Calculated properties

bcc Mo Σ13 (431)[-111] symmetric tilt grain boundary containing Ar, Mo-site substitution at the site of greatest compression, GB area per solute 1.01 nm²; DFT-r2SCAN (remark: this method missed its lab check); energy of the segregated solute minus that of the solute on a substitutional site in bulk Mo: -1.11 eV
Fe at the Mo(001)/TiN(001) coincidence interface, substituting on the most compressed Mo site, one solute atom per 0.79 nm², matched at 8:9 surface cells, rotated by 45°, TiN strained by -0.7% and -0.7%; DFT-r2SCAN (remark: not checked against measurements; an idealized interface, with no sites tried inside the TiN); energy of the segregated solute minus that of the solute on a substitutional site in bulk Mo: -0.59 eV
In-segregated Mo(110)/Ru(0001) coincidence interface, area per solute 1.05 nm², surface cell ratio 15:16, relative rotation 24.7°, residual Ru strain 3% / 0.9%; DFT-PBEsol (remark: not checked against measurements; an idealized interface, with no sites tried inside the Ru); lowest segregation energy, referenced to a substitutional site in bulk Mo (negative values favour segregation): -0.46 eV
solute In at the Mo(110)/bcc-Ta(110) CSL heterointerface, solute substituted into the most open Mo site, one per 0.63 nm², 9:8 surface cells matched, rotation angle 19.5°, Ta strains 1.1% and 1.1%; DFT-r2SCAN (remark: not checked against measurements; an idealized interface, with no sites tried inside the Ta; an atom of the conductor has entered the other material); energy of the segregated solute minus that of the solute on a substitutional site in bulk Mo: 0.13 eV
Ni at the Mo(110)/TaN(0001) coincidence interface with N-terminated WC-type TaN, solute at the most open of the Mo sites, 1.05 nm² of interface per solute, matching 15:14 surface unit cells, rotated 0.4°, TaN at 1.4% and -0.7% strain; DFT-r2SCAN (remark: not checked against measurements; an idealized interface, with no sites tried inside the TaN); energy of the segregated solute minus that of the solute on a substitutional site in bulk Mo: -0.29 eV
Ge segregant at the coincidence interface between Mo(110) and β-Si3N4(0001), area per solute 1.05 nm², supercell with 15:2 surface cells, rotation angle 19.5°, in-plane strains in Si3N4 of 3.6% and 1.5%; DFT-r2SCAN (remark: not checked against measurements; an idealized interface, with no sites tried inside the Si3N4); lowest segregation energy, referenced to a substitutional site in bulk Mo (negative values favour segregation): -0.98 eV
S-segregated Mo(110)/wz-AlN(000-1) coincidence interface, N-terminated, substituting on the most compressed Mo site, one solute atom per 0.84 nm², matched at 6:5 surface cells, rotated by 19.5°, AlN strained by 1.4% and -0.6%; DFT-r2SCAN (remark: not checked against measurements; an idealized interface, with no sites tried inside the AlN); energy of the segregated solute minus that of the solute on a substitutional site in bulk Mo: -1.91 eV
Si at the coincidence interface of Mo(110) with two sheets of graphene, one solute in every 1.12 nm², 16:22 surface cells coincident, 6.2° twist, graphene lattice strained by -0.1% and -2.6%; RPBE+D4 (remark: not checked against measurements; an idealized interface, with no sites tried inside the graphene; its dispersion energy is unsure; its electronic state is unsure); lowest segregation energy, referenced to a substitutional site in bulk Mo (negative values favour segregation): -0.90 eV
Bi at the Mo(110)/α-quartz SiO2(0001) coincidence interface with O-terminated SiO2, area per solute 1.19 nm², supercell with 17:6 surface cells, rotation angle 4.7°, in-plane strains in SiO2 of -0.9% and -4.3%; RPBE (remark: not checked against measurements; an idealized interface, with no sites tried inside the SiO2; the partner has distorted); lowest segregation energy, referenced to a substitutional site in bulk Mo (negative values favour segregation): -1.64 eV
Co-segregated Mo(110)/Ti(0001) coincidence interface, area per solute 1.05 nm², surface cell ratio 15:14, relative rotation 0.4°, residual Ti strain 1.4% / -0.6%; DFT-PBEsol (remark: not checked against measurements; an idealized interface, with no sites tried inside the Ti; the partner has distorted); lowest segregation energy, referenced to a substitutional site in bulk Mo (negative values favour segregation): -2.32 eV